Simulation summary

When SnSiO4 [Cmmm] is calculated with DFT (PBE), the lowest q = 0 optical phonon frequency ν_opt (minus sign if imaginary) is 142.1 1/cm.